First-principles data

When ScTaFeGe2 (space group C2/m) (on the lattice of ScZrFeGe2) is calculated with MACE-MPA-0 (machine-learned potential), the bulk elastic modulus is 93 GPa.
We ran SCAN on Ta2Nb2AsP7 (space group P1) (remark: doubtful: it includes the strain energy of another functional's geometry) and found that its formation energy per atom is -0.70 eV atom⁻¹.
When Sc2MnGeO6 (space group R3) is calculated with PBEsol+DMFT, the max. long-lived d moment (PM state) is 4.813 Bohr magnetons and the max. d-shell μ_inst is 4.832 Bohr magnetons.
We ran TM on Ba2SnAl (space group R3m) (on the lattice of Ba2GaAl) (remark: doubtful) and found that its electronic density of states near the Fermi level (within about 0.2 eV) is 0.841 states/eV per atom and its mean Fermi speed is 3.101 10⁵ m/s.
We ran r2SCAN meta-GGA on ZrMnZn3Hg (space group R3m) (+1.6% uniaxial strain along [0001]) (remark: doubtful) and found that its E_strain is 1.261 meV per atom and its uniaxial stress (+ tensile, − compressive) is 1.259 GPa.
We ran vdW-DF-C09 on BaPbHgO2Cl2 (space group Cm) and found that its atomic volume is 22.7 Å³/atom.
When BaCdTiSe4 (space group P21/m) (+2% biaxial strain in the (100) plane, other dimensions held) is calculated with EV93, the hole conductivity effective mass (directional harmonic mean) is 1.278 m_0.
When CsLiTlBi (space group R3m) is calculated with MACE-MPA-0 (machine-learned potential), the G_VRH is 7.25 GPa, the modulus of elasticity (Hill average) is 18.76 GPa, the C11 is 27.88 GPa, the C12 is 12.27 GPa, the C13 is 9.46 GPa and the C33 is 20.53 GPa.
We ran r2SCAN+D3(BJ) on C4H11NO2 (space group P21/c) (at 3 GPa) (remark: without LO-TO splitting) and found that its highest optical phonon frequency at Γ is 3513 cm-1.
We ran DFT (PBEsol) on La2IrO5 (space group I4/m) (+0.8% biaxial strain in the (100) plane) and found that its atomic volume is 14.5 Å³/atom.
We ran DFT (PBEsol) on Cr2Cu5Ni (space group I4/mmm) and found that its calculated energy band gap is 0.00 eV.
We ran HSE06 hybrid DFT on Ga5Al2As5Sb2 (space group R3m) and found that its calculated energy band gap is 0.40 eV.
We ran DFT-LDA on chalcopyrite CuBSe2 and found that its calculated minimum vertical band gap is 1.365 eV.
We ran r2SCAN meta-GGA on AlBAs2 (space group R3m) and found that its atomic volume is 18.2 Å³/atom.
When AlInSi2O6 (space group P312) is calculated with r2SCAN+D3(BJ) (remark: doubtful: the cell is unstable against strain in DFT), the C11 is 278.4 GPa, the C12 is 106.2 GPa, the C13 is 2.10 GPa, the C33 is 20.21 GPa and the C44 is -10.31 GPa.
We ran SevenNet-0 (machine-learned potential) on Cs2LuScTe4 (space group R-3m) and found that its C44 is 9.28 GPa, its polycrystalline Poisson's ratio ν (Hill average) is 0.297, its polycrystalline longitudinal sound velocity is 2.612 km/s, its aggregate shear-wave velocity VS is 1.404 km/s and its ΘD (elastic) is 138.8 K.
We ran r2SCAN meta-GGA on TiVCr2N4 (space group Pm) and found that its density ρ is 5.839 g/cm3, its average nearest-neighbor distance is 2.074 angstrom, its a-axis length is 5.130 angstrom, its b-axis length is 5.934 angstrom, its cell parameter along the c axis is 7.254 angstrom and its interaxial angle β in the conventional cell is 90.02 degrees.
When C8H2Cl4O4 (space group C2/m) is calculated with vdW-DF-cx (remark: doubtful), the average electron effective mass is 2.26 m_0.
We ran DFT (PBEsol) on In4Al2Sb3As3 (space group P-4m2) and found that its formation energy per atom is -0.14 eV atom⁻¹.
We ran rigid-ion Morse (force field) on BaCaTi2O6 (space group Pmm2) (-2.4% biaxial strain in the (100) plane) (remark: doubtful) and found that its atomic volume is 11.8 Å³/atom.
When Mg4Pt3In (space group P4/mmm) is calculated with PET-OMat-S (machine-learned potential) (remark: without LO-TO splitting), the highest optical phonon frequency at Γ is 309 cm-1.
When Sn5GeN8 (space group R-3m) is calculated with r2SCAN meta-GGA, the atomic volume is 12.7 Å³/atom.
When Zr4PtCu (space group I422) (+1% biaxial strain in the (100) plane) is calculated with r2SCAN meta-GGA, the cell parameter along the c axis is 5.337 angstrom, the density ρ is 8.714 g/cm3, the average nearest-neighbor distance is 2.774 angstrom, the shortest Cu–neighbor distance in the first coordination shell is 2.669 angstrom, the d_max from Cu to its first coordination shell is 2.858 angstrom and the relative change in the (100) interplanar spacing is -1.243 %.
We ran DFT-LDA on HfZrV2N4 (space group R3m) (remark: doubtful: it includes the strain energy of another functional's geometry) and found that its formation energy per atom is -1.93 eV atom⁻¹.